First-principles data

1. Al4CuIr (space group I422), neutral point defect O_i, 24-site supercell, all Δμ = 0 relative to the elemental phases: DFT-PBEsol E_form -4.11 eV
2. Mo2NbW2 (space group Fmmm): MACE-MPA-0 (machine-learned potential) atomic volume 16.3 Å³/atom